First-principles data

compound & symmetry & system & theory & workfunction [eV] & expt. \\
\hline
Sr2BiF2 & I4/mmm & (102) surface & r2SCAN+rVV10 & 3.02 & - \\
ErFeC & P42/mmc & (103) surface & r2SCAN meta-GGA & 3.39 & - \\
(110)-oriented SnPtLu surface & F-43m, no. 216 & - & DFT-LDA & 4.08 & - \\
Rh2PdSi & Pnma & (011) surface & r2SCAN meta-GGA & 4.87 & - \\
(10-14)-oriented AlMgY surface & P6_3/mmc, no. 194 & - & GGA-PBEsol & 3.69 & - \\
(105)-oriented Zn4Sb2Te3 surface & P2_12_12, no. 18 & - & r2SCAN+rVV10 & 5.23 & - \\
Co2P & Fm-3m & (110) surface, no spin & GGA-PBEsol & 4.82 & - \\
α-Zr & P63/mmc & (21-30) surface & r2SCAN+D4 & 3.30 & Zr (P63/mmc): work function = 4 eV (approximate mid-value of reported values) \\
Cr4AlB4 & Immm & (121) surface & r2SCAN meta-GGA & 4.91 & - \\
(001)-oriented Rb4O surface & I4/mmm, no. 139 & - & r2SCAN+rVV10 & 2.18 & - \\
AcPtSb & P63/mmc & (10-12) surface & r2SCAN meta-GGA & 3.53 & - \\
(0001)-oriented Au6Cs2Br surface & P-3, no. 147 & alt. termination & r2SCAN+rVV10 & 4.72 & - \\